Simulation summary

PET-OMat-S (machine-learned potential) gives ordered Ba0.5Ca0.5N2 in C2, monoclinic a volume of 16.1 Å³ per atom.

DFT (r2SCAN) gives LiInSb in P-3m1, trigonal a formation energy of -0.44 eV per atom.

HISS+SOC predicts that A15 Ti3Pd (remark: without LO-TO splitting) has a highest zone-center phonon frequency of 294 cm⁻¹.

DFT (r2SCAN) gives BeCu2GeSe4 in I-42m, tetragonal a highest zone-centre vibration of the computed cell of 491.0 cm⁻¹.